DFT results

Nb₅Ni, (010)-cut slab, film thickness ~13 Å, {110}-oriented with respect to the parent cubic axes
functional: HSE06 hybrid DFT
vacuum work function: 4.58 eV

Ti₅Se₄ (101) surface [I4/m], 12.9 Å slab
functional: r2SCAN+D3(BJ)-ATM
vacuum work function: 3.49 eV

Mn₃Cu₄Ge₂, (101̄0)-cut slab, ≈12-Å-thick layer with the outermost Cu substituted by Pd, indices in the ordered crystal's lattice basis
functional: HSE06 hybrid DFT
vacuum work function: 4.41 eV

Mg5YAg6 [P2/m], (001) surface, 21.3 Å film
functional: r2SCAN+D3(BJ)+SOC
vacuum work function: 4.10 eV

Ti₆AuGa₅ (001) surface [Immm], 11.8 Å slab
functional: r2SCAN+SOC
vacuum work function: 4.18 eV

PtCu₂Al (010) surface [C2/m], 4.2 Å slab
functional: HSE06 hybrid DFT
vacuum work function: 4.19 eV

TaTi₄C₅ (001) surface [I4/m], 8.7 Å slab
functional: MS-B86bl
vacuum work function: 3.87 eV

Mg8Ga [I4/mmm], (001) surface, 4.4 Å film
functional: HSE06 hybrid DFT
vacuum work function: 3.40 eV

NbV₃Te₈ [R3̄m], 2D sheet, 2 layers thick
functional: HSE06+D3(BJ)
remark: doubtful: the cells may differ in a second way, such as a distortion that only some of them made, so their differences needn't come from the stated change
vacuum work function: 5.44 eV

Hf₆AuAs₂ (101̄0) surface [P6̄2m], 19.3 Å slab
functional: DFT (PBEsol)
vacuum work function: 3.99 eV

FeB4 [Pnnm], (010) surface, 7.9 Å film
functional: DFT-LDA
vacuum work function: 6.07 eV

YMn2GeSi, (100) film, about 8 Å thick, with Cr for the outermost Mn
functional: AM05
vacuum work function: 3.82 eV

Co₆GaAl₅ (010) surface [Cmmm], 6.0 Å slab
functional: DFT (PBEsol)
vacuum work function: 4.93 eV

Ta₃Cu₂Al₃ (112̄0) surface [P3m1], 6.5 Å slab
functional: HISS
vacuum work function: 4.46 eV

PdAgF4 [P21/c], (001) surface, 8.4 Å film
functional: DFT (PBEsol)
vacuum work function: 6.89 eV

YPd₂Si₂ (100) surface [I4/mmm], 6.1 Å slab
functional: DFT (PBEsol)
vacuum work function: 4.29 eV